Calculated properties

Ge3Pb3C2 in Cm by r²SCAN+SOC -> density of states within about 0.2 eV of the Fermi level 0.268 states/eV per atom
Re3Ru5 in P-6m2 by r²SCAN-L -> density of states within about 0.2 eV of the Fermi level 0.743 states/eV per atom
YCu2Al3 in P6/mmm, +4.5% shear, axes [0001] and [11-20] by HSE06 -> density of states within about 0.2 eV of the Fermi level 0.227 states/eV per atom, energy relative to the unstrained cell 8.884 meV/atom, shear stress 3.809 GPa
HfTa2Ge2Si4 in C222 by r2SCAN -> density of states within about 0.2 eV of the Fermi level 0.198 states/eV per atom
A15 vanadium-gallium by rSCAN -> density of states within about 0.2 eV of the Fermi level 1.718 states/eV per atom
Nb3Ru2Mo2 in R-3m by r²SCAN+SOC -> density of states within about 0.2 eV of the Fermi level 0.896 states/eV per atom
Fe4Al3 in I4/mmm, +3% uniaxial strain along [001] by PBEsol -> density of states within about 0.2 eV of the Fermi level 0.690 states/eV per atom, spin polarisation near the Fermi level -14.23 %, largest spin moment on one atom 2.003 μB, energy relative to the unstrained cell 2.120 meV/atom, uniaxial stress, positive in tension 2.046 GPa
NbIrCo in P6_3/mmc by LDA -> density of states within about 0.2 eV of the Fermi level 0.761 states/eV per atom
diyttrium carbide in P-3m1 by r²SCAN-L -> density of states within about 0.2 eV of the Fermi level 0.920 states/eV per atom, mean Fermi velocity 2.112 10⁵ m/s
In2Al in C2/m by SOGGA11 -> density of states within about 0.2 eV of the Fermi level 0.464 states/eV per atom
Zn4S2SeTe in P4mm by AM05 -> density of states within about 0.2 eV of the Fermi level 0.111 states/eV per atom
Y3Ni2Cu in P4/mmm by SCAN -> density of states within about 0.2 eV of the Fermi level 0.667 states/eV per atom